{"compound": "MgYCu2Ga2", "space_group": "P-3m1", "method": "PBEsol", "bulk modulus B [GPa]": 89}
{"compound": "CrPb4", "space_group": "Im-3m", "method": "MACE-MPA-0 (machine-learned potential)", "remark": "not the ground state", "bulk modulus B [GPa]": 31}
{"compound": "SnGe2C", "space_group": "R3m", "method": "HSE06", "bulk modulus B [GPa]": 95}
{"compound": "TiBiTe2", "space_group": "P-6m2", "method": "PET-OMat-S (machine-learned potential)", "bulk modulus B [GPa]": 46}
{"compound": "ordered Zn0.25Cd0.75S0.25Se0.5Te0.25", "space_group": "P1", "method": "PET-OMat-S (machine-learned potential)", "bulk modulus B [GPa]": 46}
{"compound": "Ru3Ni", "space_group": "P-6m2", "method": "PBEsol", "bulk modulus B [GPa]": 307}
{"compound": "NaLiCdI4", "space_group": "P2/m", "method": "PBEsol", "bulk modulus B [GPa]": 15}
{"compound": "TaBrCl", "space_group": "P3m1", "method": "rVV10", "bulk modulus B [GPa]": 47}
{"compound": "Ti2NP", "space_group": "P63/mmc", "method": "PBEsol", "bulk modulus B [GPa]": 213}
{"compound": "SrAg2Au2", "space_group": "I4/mmm", "method": "PBEsol", "bulk modulus B [GPa]": 78}
{"compound": "ordered Mg0.5Zn0.5BeSe2", "space_group": "I-4", "method": "LDA", "bulk modulus B [GPa]": 71}
{"compound": "ordered AlP0.25As0.75", "space_group": "I-42m", "method": "GFN1-xTB (tight binding)", "bulk modulus B [GPa]": 68}
{"compound": "HfV3Si2C6", "space_group": "P3m1", "method": "HSE06", "bulk modulus B [GPa]": 207}
{"compound": "KLuO2", "space_group": "R3m", "method": "PBEsol", "bulk modulus B [GPa]": 89}
{"compound": "Ba4SrO5", "space_group": "I4/m", "method": "MACE-MPA-0 (machine-learned potential)", "bulk modulus B [GPa]": 66}
{"compound": "Nb7Au", "space_group": "P4/mmm", "method": "optPBE-vdW", "bulk modulus B [GPa]": 174}
{"compound": "Mg6In2N", "space_group": "P4/mmm", "method": "MACE-MPA-0 (machine-learned potential)", "bulk modulus B [GPa]": 50}
{"compound": "VCr3", "space_group": "Immm", "method": "MACE-MPA-0 (machine-learned potential)", "bulk modulus B [GPa]": 233}
{"compound": "Na3O4F", "space_group": "I4/mmm", "method": "PBEsol", "bulk modulus B [GPa]": 41}
{"compound": "Hg3ZnS2Te2", "space_group": "Pmm2", "method": "Stillinger-Weber (force field)", "bulk modulus B [GPa]": 58}
{"compound": "Rb2TaSCl5", "space_group": "I4mm", "method": "PBEsol", "bulk modulus B [GPa]": 13}
{"compound": "WHfTiO6", "space_group": "P1", "method": "PBEsol", "bulk modulus B [GPa]": 34}
{"compound": "MoSiGe", "space_group": "P3212", "method": "LDA", "bulk modulus B [GPa]": 205}
{"compound": "Mg6Ga3Si2Ge", "space_group": "C2", "method": "PBEsol", "bulk modulus B [GPa]": 59}
{"compound": "In5N4P", "space_group": "R3m", "method": "PET-OMat-S (machine-learned potential)", "bulk modulus B [GPa]": 99}
{"compound": "MgIrCu2", "space_group": "P4/mmm", "method": "PBEsol", "bulk modulus B [GPa]": 164}
{"compound": "LaAg3Ga", "space_group": "I4mm", "method": "PBEsol", "bulk modulus B [GPa]": 82}
{"compound": "ZnTaPt2", "space_group": "Pmm2", "method": "PBEsol", "bulk modulus B [GPa]": 227}
{"compound": "NaCdAs", "space_group": "P-6m2", "method": "PBEsol", "bulk modulus B [GPa]": 33}
{"compound": "ordered Mg0.25Cd0.25Zn0.5Te0.75S0.25", "space_group": "Cm", "method": "PBEsol", "bulk modulus B [GPa]": 47}
{"compound": "BaSrPd2Ga2", "space_group": "P-3m1", "method": "MACE-MPA-0 (machine-learned potential)", "bulk modulus B [GPa]": 45}
{"compound": "Y2ZnPd3", "space_group": "R-3m", "method": "PET-OMat-S (machine-learned potential)", "bulk modulus B [GPa]": 99}